Computed values

polar orthorhombic (Pca21) HfO<sub>2</sub> with Mg on 6.25% of the cation sites and compensating vacancies on 3.12% of the O sites, clamped to the polar phase's (001) plane at -2% biaxial strain, in its own lowest orientation, one quasi-random Hf30Mg2O62 cell; r2SCAN+rVV10 (remark: not checked against measurements); theoretical bandgap energy (counting any defect levels) 4.27 eV